Calculated properties

When MnO6PdY2 (space group P2_1/c, no. 14) (at T = 600 K) is calculated with r2SCAN+U, the intragrain lattice thermal conductivity along a for a grain size of 100 nm is 2.1 W m⁻¹ K⁻¹, the intragrain lattice thermal conductivity along b for a grain size of 100 nm is 2.3 W m⁻¹ K⁻¹ and the c-axis lattice thermal conductivity of a single 100 nm grain is 1.9 W m⁻¹ K⁻¹. When electrons in Ga4SnS7 (space group Pc) is calculated with r2SCAN + SOC, the thermopower at 900 K for a doping level of 1e+18 cm⁻³ is -617 μV K⁻¹, the thermopower at 900 K for a doping level of 1e+19 cm⁻³ is -420 μV K⁻¹, the thermopower at 900 K for a doping level of 1e+20 cm⁻³ is -236 μV K⁻¹ and the thermopower at 900 K for a doping level of 1e+21 cm⁻³ is -97 μV K⁻¹. We ran r²SCAN on the inner-shell 2p electrons of Cu atoms in Cu3La3Sb4 (space group I-43d, no. 220) (reference: copper, in space group 225) and found that its electron binding energy with the valence band edge E_v taken as zero is 933.23 eV, its core-level shift (CLS) is 0.53 eV, its ΔBE (initial-state contribution) is 0.18 eV and its relaxation contribution to the binding energy shift is 0.35 eV. When electron carriers in rhombohedral aluminum trifluoride is calculated with PBEsol on HSE06 bands, the μ_drift (300 K) is 65 cm2/V·s, the weighted carrier mobility at 300 K is 26 cm2/V·s, the diffusivity at 300 K is 1.7 cm²/s, the momentum relaxation time at 300 K is 20 fs, the acoustic phonon contribution to resistivity (to the nearest 5%) is 0.00 and the conductivity mass (300 K) is 0.55 m_0. When Ba2CoO6Ti (space group C2/m, no. 12) is calculated with r2SCAN+U (remark: without LO-TO splitting), the highest-frequency Γ mode without LO–TO splitting is 784 cm-1. We ran r²SCAN on Ge2N2O (space group Imm2, no. 44) (at T = 300 K) and found that its phonon frequency below which 50% of the heat is carried is 88 cm-1 and its phonon frequency below which 90% of the heat is carried is 200 cm-1. We ran HSE06 on CrO8RuSr4 (space group Cmmm, no. 65) and found that its optical permittivity ε_opt is 5.10, its real part of the refractive index is 2.26, its birefringence is 0.235, its sub-gap reflectivity R is 0.149 and its electronic polarizability is 25.9 Å³ per formula unit. We ran HSE06 + SOC on p-type conduction in Al2F2O8P2Sr (space group P2_12_12_1, no. 19) (remark: The holes are so heavy that they may hop rather than move in bands, which the calculation assumes) and found that its thermopower at 300 K for a doping level of 1e+18 cm⁻³ is 738 μV K⁻¹, its thermopower at 300 K for a doping level of 1e+19 cm⁻³ is 540 μV K⁻¹, its thermopower at 300 K for a doping level of 1e+20 cm⁻³ is 343 μV K⁻¹ and its thermopower at 300 K for a doping level of 1e+21 cm⁻³ is 156 μV K⁻¹. When holes in Heusler Ru2TiSn (space group Fm-3m) is calculated with HSE06 + SOC, the thermopower at 300 K for a doping level of 1e+18 cm⁻³ is 408 μV K⁻¹, the thermopower at 300 K for a doping level of 1e+19 cm⁻³ is 217 μV K⁻¹ and the thermopower at 300 K for a doping level of 1e+20 cm⁻³ is 68 μV K⁻¹. When AlInMgSe4 (space group I-4, no. 82) is calculated with r2SCAN+rVV10 (remark: without LO-TO splitting), the highest-frequency Γ mode without LO–TO splitting is 370 cm-1. We ran r2SCAN+U on As2MnO4 (space group P4_2/mbc, no. 135) and found that its volume is 15.2 Å3/atom. We ran r2SCAN + SOC on electron carriers in CsBrO3 (caesium bromate) (space group R3m, no. 160) and found that its thermopower at 600 K for a doping level of 1e+18 cm⁻³ is -614 μV K⁻¹, its thermopower at 600 K for a doping level of 1e+19 cm⁻³ is -417 μV K⁻¹, its thermopower at 600 K for a doping level of 1e+20 cm⁻³ is -233 μV K⁻¹ and its thermopower at 600 K for a doping level of 1e+21 cm⁻³ is -107 μV K⁻¹. When Al2BaO6Te (space group C2/c, no. 15) is calculated with r²SCAN, the average on-site IFC (Ba) is 145 N/m, the average on-site IFC (Al) is 405 N/m, the average on-site IFC (Te) is 439 N/m and the average on-site IFC (O) is 234 N/m. When p-type conduction in K6MgO4 (space group P6_3mc, no. 186) is calculated with r2SCAN + SOC, the thermopower at 600 K for a doping level of 1e+18 cm⁻³ is 739 μV K⁻¹, the thermopower at 600 K for a doping level of 1e+19 cm⁻³ is 541 μV K⁻¹, the thermopower at 600 K for a doping level of 1e+20 cm⁻³ is 343 μV K⁻¹ and the thermopower at 600 K for a doping level of 1e+21 cm⁻³ is 155 μV K⁻¹. When AgInSbSe4 (space group Imma) (at 300 K) is calculated with r2SCAN+rVV10 (remark: metallic, and in good metals electrons carry most of the heat; the lattice part leaves out scattering by electrons, so may be too high), the lattice thermal conductivity (κ_l) along [100] is 0.87 W m⁻¹ K⁻¹, the lattice thermal conductivity κ_l in the b direction is 1.0 W m⁻¹ K⁻¹ and the lattice part of the thermal conductivity along c is 0.94 W m⁻¹ K⁻¹. When wurtzite cadmium(II) sulfide is calculated with r2SCAN+rVV10, the (s11 + s12) at T = 0 K is 11.0 1/TPa, the elastic compliance S13 at 0 K is -5.51 1/TPa and the elastic compliance S33 at 0 K is 16.3 1/TPa.